Q: What does DD-PBE0 give for Cl on O's site in amorphous InGaZnO4 (cooled at 3 K/ps) (mean over sites) (remark: a learned potential made the glass; not checked against measurements; a lower hop is often missed; one hop doesn't show how mobile it is; the sites that gave a value needn't be typical)?
A: The lowest single-hop barrier (charge +1, Cl moves to another place) is 2.20 eV.

Q: What does HSE06 give for hydrogen interstitial defect in amorphous In-Ga-Zn oxide of metal composition In:Ga:Zn = 1:3:2 (site-averaged (n = 3), hydroxyl O bound to 1 In and 1 Zn) (remark: a learned potential made the glass; not checked against measurements)?
A: The lowest single-hop barrier (charge +1, the proton moves to another O) is 0.83 eV.

Task: estimate the HSE06 result for oxygen vacancy in amorphous indium–gallium–tin oxide (In:Ga:Sn atomic ratio 4:1:1) (averaged over sites) (remark: a learned potential made the glass; not checked against measurements).
Answer: lowest single-hop barrier (charge +2, the vacancy moves) 0.72 eV

Q: What does HISS give for an interstitial N2 molecule in amorphous In-Ga-Zn oxide (In:Ga:Zn = 3:2:1) (mean over sites beside voids) (remark: a learned potential made the glass; not checked against measurements; a lower hop is often missed; one hop doesn't show how mobile it is)?
A: The lowest single-hop barrier (charge 0, N2 moves to another place) is 1.65 eV.

Q: What does r2SCAN give for an O vacancy holding one H in amorphous In-Mg oxide (In:Mg = 5:1) (mean over sites) (remark: a learned potential made the glass; not checked against measurements; in r2SCAN it would probably ionise first at some sites)?
A: The lowest single-hop barrier (charge +1, H moves among the metals) is 1.23 eV.

Q: What does HSE06 (relaxed in HSE06) give for H_i in a-In-La-O (In:La = 5:1) (averaged over sites) (remark: a learned potential made the glass; not checked against measurements; a larger cell would probably lower r2SCAN's barrier at some sites)?
A: The lowest single-hop barrier (charge -1, from H on metal to a hydroxyl) is 1.17 eV.

Q: What does HISS give for interstitial H in amorphous In-Si oxide (In:Si = 5:1) (mean over sites) (remark: a learned potential made the glass; not checked against measurements)?
A: The lowest single-hop barrier (charge +1, the proton moves to another O) is 0.77 eV.

Q: What does HISS give for H_i in a-In-Y-O (In:Y = 5:1) (averaged over sites) (remark: a learned potential made the glass; not checked against measurements)?
A: The lowest single-hop barrier (charge +1, the proton moves to another O) is 0.72 eV.